SiHOC(CF3)(CHC(CF3)(O)) adsorbed on Rh(111) / rev-vdW-DF2 / Si-H bond length within the adsorbate: 1.50 Å / longest C-F bond length within the adsorbate: 1.36 Å
Ir(211) with adsorbed SiHOC(CF$_{3}$)(CHC(CF$_{3}$)(O)) / rev-vdW-DF2 / Si-H bond length within the adsorbate: 1.51 Å / longest C-F bond length within the adsorbate: 1.36 Å